Computed values

Compound  System  Functional  Remark  Transition-state energy (relative to the free gas and the empty glass) [eV]  Activation barrier (from the molecule's lowest state beside the bond) [eV]
amorphous SiO2  reaction Si-O + CH3OH → Si-OCH3 + H-O of one molecule with one Si-O bond, at one 1.62 Å bond picked for a low product, with the attacked Si bonded to 4 O, and the leaving O to 2 Si at an angle of 143° to the bond  r²SCAN on r²SCAN+rVV10 geometries  barely checked against measurements; a learned potential made the glass; probably about 0.2 eV too low, to judge by coupled cluster on molecules  0.95  1.07